Compound & Space group & System & Functional & Remark & Result \\
\hline
rutile iridium oxide & - & - & PBEsol & - & elastic constant C33 666.2 GPa; elastic constant C44 112.1 GPa; Poisson's ratio (Hill average) 0.344 \\
Co1 Pt8 & #139 & - & vdW-DF2 & doubtful: it includes the strain energy of another functional's geometry & energy of formation 0.18 eV per atom \\
Sc5SnBi4 & I4/m & - & PBEsol & - & volume 25.9 Å³ per atom \\
Ga6 Sc1 Y2 & #191 & (10-10) facet, 12.7 Å film & LDA & - & density of states within about 0.2 eV of the Fermi level 0.536 states/eV per atom \\
Mg2ScPd2 & P-3m1 & (0001) surface, 11.0 Å film & rev-vdW-DF2 & doubtful & work function 3.36 eV \\
As1 Ge1 Ru2 Sr1 & #107 & Ru-site Au, 1 in 10 & r2SCAN & - & substitution energy 0.50 eV \\
Ba1 Mn4 P4 Y1 & #123 & P-site Se (4-fold site), 1 in 16 & r2SCAN & - & lattice constant a 3.772 Å; lattice constant c 11.85 Å; mean distance from the doped site to its 4 nearest neighbours 2.501 Å; change in volume per atom 1.136 % \\
Al4 Ir1 Pt3 Sr2 & #115 & neutral Sr monovacancy, 30-atom cell, from the pure elements & PBEsol & - & defect formation energy 3.31 eV \\
Pt1 S1 Se1 & #8 & - & HSE06+D3(BJ) & - & energy of formation -0.49 eV per atom \\
Co1 Mn3 & #225 & - & PBEsol & doubtful & density of states within about 0.2 eV of the Fermi level 1.021 states/eV per atom; mean Fermi velocity 1.946 10⁵ m/s; spin polarisation near the Fermi level 62.70 %; shear modulus (Hill average) 98.84 GPa; Young's modulus (Hill average) 254.3 GPa; elastic constant C11 285.6 GPa \\
Nb1 Ni1 Sn1 & #216 & neutral native Nb interstitial, 24-atom cell, from the pure elements & r2SCAN & - & defect formation energy 1.84 eV \\
In3 Se8 Sn3 & #166 & Se-site Te (next to 1 In and 3 Sn), 1 in 16 & LDA & doubtful: it includes the strain energy of another functional's geometry & substitution energy 0.43 eV \\